compound	system	functional	remark	result
bare W(110)	reaction C2H3O2* + H2 → AcOH + H* at a full inhibitor layer of acetic acid (bound by AcOH → C2H3O2* + ½ H2; 7.4 per nm²), 1.48 nm² cell, gas at 10 Pa	transition-state theory on r²SCAN+rVV10	this method missed its lab check on layers' densities and losses	Arrhenius E_a of the reaction from the adsorbed state at 250 °C 1.68 eV; log10 of the forward prefactor in s⁻¹ at 250 °C, with the adsorbed state as the initial state 10.3; common logarithm of the forward reaction rate coefficient (per second, from the adsorbed state) at 250 °C -5.8; log k_b (base 10, backward reaction, s⁻¹) at 250 °C 6.2; Arrhenius-form activation energy for release of the gaseous product from the surface at 250 °C 0.84 eV; log10 of the pre-exponential factor for product desorption in s⁻¹ at 250 °C 18.5
amorphous Al2O3 with 7.2 OH per nm²	reaction OH* + CF3C2H4SH → C3H4F3S* + H2O, 1.11 nm² cell, gas at 10 Pa	transition-state theory on HSE06-D3(BJ)//r²SCAN+rVV10	r2SCAN+rVV10 missed its lab check on sticking probabilities; a lower path may exist; one patch of a glass that a learned potential made; the slab has a lower form	Arrhenius E_a of the reaction from the adsorbed state at 250 °C 0.91 eV; common logarithm of the forward reaction rate coefficient (per second, from the adsorbed state) at 250 °C 3.2; log k_b (base 10, backward reaction, s⁻¹) at 250 °C 3.4; log10 of the reaction probability per surface collision at 250 °C -6.5
amorphous Si3N4 with 4.3 NH2 and 4.3 NH per nm²	reaction N-H* + MoCl5 → N-MoCl4* + HCl at a full inhibitor layer of benzoic acid (bound by PhCOOH + NH2* → C7H5O2* + NH3; 4.3 per nm²), 1.16 nm² cell, gas at 10 Pa	transition-state theory on HSE06-D3(BJ)//r²SCAN+rVV10	not checked against measurements; a higher saddle may lie on the way; an unconfirmed saddle; its edge-sharing tetrahedra may be unusually reactive; its electronic state is in doubt; one patch of a glass that a learned potential made; the slab has a lower form; with estimated vibrations	Arrhenius E_a of the reaction from the adsorbed state at 400 °C 2.10 eV; common logarithm of the forward reaction rate coefficient (per second, from the adsorbed state) at 400 °C -5.0
amorphous SiO2 with 4.1 OH per nm²	reaction Hacac → acac* + H* (by O-H scission, opening one of the surface's Si-O bonds; Hacac = acetylacetone (enol)), 1.45 nm² cell, gas at 10 Pa	transition-state theory on HSE06-D3(BJ)//r²SCAN+rVV10	r2SCAN+rVV10 missed its lab check on sticking probabilities; one patch of a glass that a learned potential made; the slab has a lower form; with estimated vibrations	Arrhenius E_a of the reaction from the adsorbed state at 250 °C 1.35 eV; common logarithm of the forward reaction rate coefficient (per second, from the adsorbed state) at 250 °C -1.0; log k_b (base 10, backward reaction, s⁻¹) at 250 °C 1.6; log10 of the forward rate per site in s⁻¹ at 250 °C, ignoring the reverse reaction -4.2